Simulation summary

- gaseous BMeBr2, name: dibromo(methyl)borane: binary-encounter-Bethe (BEB) theory on G0W0 levels//ωB97X-D3(BJ) (remark: not checked against measurements) total electron-impact ionization cross section at 100 eV 12.6 Å², total electron-impact ionization cross section at 200 eV 9.50 Å², total electron-impact ionization cross section at 500 eV 5.36 Å², total electron-impact ionization cross section at 1000 eV 3.20 Å²
- gaseous RuO3F, name: fluorotrioxoruthenium: binary-encounter-Bethe (BEB) theory on G0W0 levels//ωB97X-D3(BJ) (remark: not checked against measurements) total electron-impact ionization cross section at 100 eV 9.86 Å², total electron-impact ionization cross section at 200 eV 8.79 Å², total electron-impact ionization cross section at 500 eV 5.68 Å², total electron-impact ionization cross section at 1000 eV 3.58 Å²